According to ωB97X-D3(BJ), gaseous In(NEtMe)2⁺ (singlet, cation of: bis(ethylmethylamido)indium) (remark: the ion is at best metastable) has a zero-point energy of 6.031 eV.
At the r²SCAN ΔSCF on r²SCAN+rVV10 geometries level, a Si atom (in C4H11O2Si; bonded to 2 O and C, and to O of the surface) of the adsorbed product of the step O-Si(nPr)(OMe)2* + H2O → O-Si(nPr)(OH)(OMe)* + MeOH (earlier: Si(nPr)(OMe)3 binds at O-H and loses OMe as MeOH) on α-cristobalite SiO2(101) surface with 4.9 single silanol groups per nm² (at a coverage of 0.61/nm²) (remark: not checked against measurements; the product may have lower forms) shows a core-level Si 2p3/2 binding-energy shift (relative to Si bonded to 3 O and C in gaseous Si(nPr)(OMe)3) of 0.65 eV, an initial-state part of the Si 2p3/2 shift (relative to Si bonded to 3 O and C in gaseous Si(nPr)(OMe)3) of 1.20 eV and a final-state (screening) part of the Si 2p3/2 shift (relative to Si bonded to 3 O and C in gaseous Si(nPr)(OMe)3) of -0.55 eV.
According to r²SCAN + Landauer transport, hcp Re (22-43)[1-100] symmetric tilt boundary (remark: this method missed its lab check) has a Sharvin-corrected specific resistance of 0.995 fΩ m², an average reflection probability R of 54.2 % and an area-normalised Landauer conductance, G/A of 0.5449 ×10¹⁵ S/m².
According to PBE0-D3(BJ)//ωB97X-D3(BJ), electron-attachment-induced OH loss from gas-phase VO(OH)2 giving VO(OH)⁻ (remark: not checked against measurements) has a thermochemical threshold at 0 K of 3.24 eV.
According to r²SCAN+rVV10, monoclinic (P21/c) Hf0.5Zr0.5O2 with Ge on 6.25% of the cation sites (clamped to the polar phase's (001) plane at 0% biaxial strain, in its own lowest orientation, one quasi-random Hf15Zr15Ge2O64 cell) (remark: not checked against measurements) has a pseudocubic short-axis length of 5.018 Å, an intermediate pseudocubic lattice constant of 5.251 Å and a longest pseudocubic lattice parameter of 5.278 Å.
According to r²SCAN+rVV10, the 180° domain wall on the (11-20) plane in wurtzite CuBr (armchair IDB, ε11 = ε22 = -3% (3 = polar axis)) (remark: not checked against measurements; small changes of the gap are unreliable) has a computed bandgap energy (of a single domain, on the supercell's k-mesh) of 0.95 eV, a computed bandgap energy (with the walls, on the supercell's k-mesh) of 0.97 eV, a VBM shift relative to a single domain of -0.05 eV and a ΔE_CBM (vs. single domain) of -0.04 eV.
According to r²SCAN+rVV10//rev-vdW-DF2, CNH2 on the (10-15) surface of ruthenium (remark: the same calculation in rev-vdW-DF2 missed its lab check) has a formation energy relative to CH4(g), NH3(g) and H2(g) of 0.44 eV.
At the ωB97M-V//ωB97X-D3(BJ) level, electron-impact ion-pair formation from gas-phase ZrOI2 giving ZrI2⁺ and O⁻ (remark: not checked against measurements) shows a thermochemical threshold at 0 K of 13.17 eV.
At the r2SCAN level, a Ca-site vacancy in alpha-CaF2 (ground-state configuration in each charge state) (remark: the supercell may bias an open shell's anisotropy; not checked against measurements) shows a lowest principal value of the force dipole tensor at defect charge q = -1, Fermi level at the top of the valence band (positive when it dilates the crystal) of 1.8 eV, an intermediate principal value of the elastic dipole tensor (positive = expansive) for charge state -1, Fermi level at the VBM of 6.8 eV and an elastic dipole tensor, max. principal value (q = -1, EF at VBM, > 0 for expansion) of 7.2 eV.
At the r2SCAN level, Sn on Si's site next to interstitial C in diamond cubic Si [Fd-3m] (charge 0, Cs symmetry, local vibrational mode: the 2nd highest of 3) shows a fraction of the mode's kinetic energy localized on the defect's C atom of 0.73, a fraction of the mode's kinetic energy on a Si atom 1.74 Å from the defect's C atom of 0.18, a fraction of the mode's kinetic energy on a Si atom 1.78 Å from the defect's C atom of 0.07 and a displacement angle θ relative to ⟨111⟩ (defect C) of 27 deg.
At the a collision-limit estimate on ωB97M-V//PBE0-D3(BJ) level, the gas-phase reaction [ZnMeF]2 → 2 ZnMeF (remark: not checked against measurements) shows an upper bound on log10(k∞/s⁻¹) at 200 °C of 3.5, an upper bound on log10(k∞/s⁻¹) at 300 °C of 5.8 and an upper bound on log10(k∞/s⁻¹) at 400 °C of 7.3.
According to ωB97M-V/SMD//B3LYP-D4, the cleavage of the Si–H bond in the silicon cluster model Si(SiH3)F2–H by HF in aqueous solution (associative attack at 1 molar etchant, with 3 more water molecules included explicitly) (remark: this method missed its lab check) has a Δ‡G at 25 °C (greatest increase from the reactants or any preceding local minimum) of 51.4 kJ mol⁻¹, a log10 of the Eyring rate constant per bond (s⁻¹) at 25 °C and 1 M etchant of 3.8 and a per-bond log_10(k_TST/L mol⁻¹ s⁻¹) at 25 °C in the dilute limit of 3.8.
At the LAK level, As4Ta5 [I4/m] (r2SCAN-optimized geometry) shows a ρ₀λ product along a (constant mean free path approximation) of 43.4 ×10⁻¹⁶ Ω m², a ρ₀λ product along c (constant mean free path approximation) of 19.5 ×10⁻¹⁶ Ω m² and a resistivity scaling figure of merit ρλ (constant-λ approximation, from orientation-averaged σ) of 30.8 ×10⁻¹⁶ Ω m².
According to HSE06 ΔSCF on r²SCAN+rVV10 geometries, a surface O atom (bonded to 3 Al, and to Nb of the adsorbate; 0.1 Å below the adsorbate-free surface's top heavy atom; O-Al 1.81 to 1.99 Å, O-adsorbate Nb 2.23 Å) beside reacted NbCl5 (split into Cl4Nb (on Al and O) and Cl (on Al)) on clean (0001) face of Al2O3 in the alpha phase (at a coverage of 0.73/nm²) (remark: its lab check passed, but had no case like this; other products may be lower) has an O 1s binding energy (referenced to the vacuum level of the adsorbate-free surface, calibrated to one measured line) of 536.20 eV and a binding energy offset of the oxygen 1s photoemission peak from the substrate's own peak of 0.96 eV.
According to r2SCAN, an In atom (neighbours O at 2.11, 2.15, 2.17, 2.19 and 2.24 Å; nearest metal Zn at 3.13 Å; 2.07 Å from the defect) with the most spin in its sphere at an O vacancy (charge +1; the missing O was bonded to 3 In and 1 Ga; nearest metals In at 2.1 Å, In at 2.3 Å, Ga at 2.3 Å, In at 2.5 Å and Ga at 3.4 Å) in amorphous InGaZnO4 (remark: a learned potential made the glass; it may ionize in a larger cell; this form is never the stable one in HSE06) has a spin-up minus spin-down s-electron count in the atomic PAW sphere of 0.043 electrons, a spin-up minus spin-down p occupancy of the atom's PAW sphere of 0.017 electrons and a net spin of d character in the atom's projector augmented-wave sphere of 0.003 electrons.
At the r2SCAN level, interstitial K in a-SiN:H with 20 at.% H (q = 0, mean over supercells) (remark: the glass is a bond-switching model; charge or spin leaves the guest in some cells; the guest binds to a flaw of the glass in some cells) shows a Q_Bader(K) at the initial minimum of the migration path of 0.83 e, a total magnetisation at the starting point of the migration path of 1 μ_B, a nearest-neighbour distance of K in the initial state of migration of 2.58 Å and a strain energy of the amorphous host at the initial state of the hop of 2.06 eV.
At the PBE0-D3(BJ)//ωB97X-D3(BJ) level, the reactant-side complex (gas-phase ligand exchange, PtF6 + AlCl3 → PtClF5 + AlCl2F) (in the S = 1 spin state) (remark: not checked against measurements; strong spin-orbit coupling is left out) shows a ΔH(298 K) relative to separated reactants of -225.1 kJ mol⁻¹.
According to r²SCAN + T-matrix and Boltzmann transport, P-site O in cubic GaP (q = -1, without phonon-carrier scattering) (remark: this method missed its lab check on dopants that give free carriers; the defect's scattering is probably a little low) has a lattice thermal conductivity (LTC) with 1 × 10^17 defects/cm^3 at T = 300 K of 103 W/(m·K), a lattice thermal conductivity at 300 K for a defect concentration of 1 × 10¹⁸ cm⁻³ of 99.4 W/(m·K), a phononic thermal conductivity at 300 K with 1 × 10¹⁹ defects per cubic centimetre of 77.4 W/(m·K), a lattice contribution to the thermal conductivity at 300 K with 1 × 10²⁰ defects per cm³ of 39.9 W/(m·K) and a phononic thermal conductivity at 300 K with 1 × 10²¹ defects per cubic centimetre of 15.8 W/(m·K).
At the HSE06 on r²SCAN geometries level, an O atom (bonded to 3 Ga and 1 Zn; 2.71 Å from the defect) at an O vacancy (charge +2; the missing O was bonded to 1 In, 1 Ga and 1 Zn; nearest metals Zn at 1.7 Å, Ga at 2.0 Å, In at 2.3 Å, Ga at 2.6 Å and Ga at 2.8 Å) in amorphous mixed oxide of indium, gallium and zinc in the atomic proportions 1:3:2 (remark: such values missed their lab check; a learned potential made the glass) shows a C_Q (e²qQ/h) of ¹⁷O of 2.93 MHz.
At the rev-vdW-DF2 level, Rh(111) with F at the transition state for inward diffusion (1.8 F atoms/nm², between its most stable site on the surface and that 2.15 to 4.3 Å deep) (remark: the saddle leads to a state with a displaced host atom) shows a F height above the topmost atoms of the clean surface of -1.39 Å, a F–Rh NN distance of 1.94 Å and a Bader charge on F of -0.64 e.
According to PBE0-D3(BJ)//ωB97X-D3(BJ), the gas-phase dissociative ionization e⁻ + CrBr3 → CrBr2 + Br⁺ + 2 e⁻ (remark: not checked against measurements) has a thermochemical threshold at 0 K of 14.06 eV.
At the LAK ΔSCF on r²SCAN geometries level, a Zn atom (neighbours O at 1.93, 1.96, 2.02 and 2.12 Å; nearest metal Zn at 3.10 Å; 2.3 Å from the defect) at an O vacancy (charge +2; the missing O was bonded to 2 In and 2 Zn; nearest metals In at 2.0 Å, Zn at 2.3 Å, Zn at 2.3 Å, In at 3.0 Å and Zn at 3.4 Å) in amorphous mixed oxide of indium, gallium and zinc in the atomic proportions 3:1:1 (remark: not checked against measurements; a learned potential made the glass; includes a lasting rearrangement of the glass; without the cell's charged background, about 0.2 eV higher per unit of positive charge) shows a Zn 2p core-level shift (CLS) from the mean Zn binding energy in the pristine film of 0.79 eV.
According to r2SCAN, a Ti interstitial defect in yttrium aluminum garnet (Al5O12Y3) has a shortest Ti–O bond length, q = +4 of 1.80 Å, a shortest Ti–O bond length, q = +3 of 1.80 Å, a shortest Ti–O bond length, q = +2 of 1.93 Å, a shortest Ti–O bond length, q = +1 of 2.09 Å and a shortest Ti–O bond length, q = 0 of 2.09 Å.
According to r²SCAN+rVV10, the etch step (*N)SiF3 + F2(g) → *NF + SiF4(g) (F2 breaking the last Si-N back bond; once the site has reacted with 2 HF) on amorphous Si3N4 with 4.3 F and 4.3 NH per nm² (at the Si that starts bonded to F at 1.57, F at 1.58, F at 1.58 and N at 1.67 Å, whose 1.67 Å bond breaks, 1.16 nm² cell) (remark: its edge-sharing tetrahedra may be unusually reactive; one patch of a glass that a learned potential made; one site of one small amorphous model; the surface is metastable, as it has a lower form) has a vacuum-aligned highest occupied level of the product slab, free of gaseous products of -6.27 eV, an E_LUMO of the reacted slab (E_vac = 0, any gas product removed) of -2.19 eV and a post-reaction outward dipole of the simulation cell minus that of the pre-reaction surface (any gas-phase product excluded) of -0.03 e Å.